rhombohedral Ca2SrTeO6 (R-3), neutral Sr_{Ca} defect, pure-element reservoirs, 40-atom supercell | r2SCAN-L (remark: doubtful: it includes the strain energy of another functional's geometry) | energy of formation 0.09 eV
orthorhombic NiFeCoO4 (Imma), neutral V_{O} defect (next to 1 Co, 1 Fe and 2 Ni), pure-element reservoirs, 28-atom supercell | r2SCAN (remark: doubtful: the cells may be in different spin or electronic states, so their differences needn't come from the stated change) | energy of formation 5.06 eV